Computed values

Q: What does r²SCAN give for Ag2Pd3Zn (space group #123)?
A: The frequency of the lowest Γ-point optical mode (negative values denote imaginary frequencies) is 73.82 cm^-1.

Q: What does HSE give for Rb2PdAsP (space group #11)?
A: The calculated minimum direct band gap is 1.929 eV.